Simulation summary

r²SCAN+rVV10 run on NiYP₂(100) slab (space group #119), 9.4 Å film finished: surface energy per unit area = 1.91 J m-2
HSE06 run on Al₃PdIr₂Zr₃(101̄0) slab (space group #189), 12.3 Å film (remark: doubtful: it includes the strain energy of another functional's geometry) finished: surface energy per unit area = 2.32 J m-2